First-principles data

At the r2SCAN on r2SCAN+rVV10 geometries level, intact adsorbed (2,4-dimethylpentadienyl)(ethylcyclopentadienyl)ruthenium on amorphous SiO2 with 4.1 OH per nm² (coverage 0.69 per nm²) (remark: one small patch, and a learned potential made the glass; the surface is metastable, as it has a lower form) shows a shift of the vacuum level by the adsorbate (relative to the adsorbate-free surface) of -0.43 eV.